Computed values

## splitting of Mo(CH3)Cl2* into co-products MoCl2* and CH3* on the (110) face of molybdenum
r2SCAN+rVV10//rev-vdW-DF2 results
remark: this method puts whole depositions too far uphill
reaction energy with each species adsorbed separately: -0.71 eV

## reaction CHC* + O* → C2* + OH* on the Ru(0001) surface
RPBE//rev-vdW-DF2 results
remark: not checked against measurements
reaction energy with each species adsorbed separately: 1.22 eV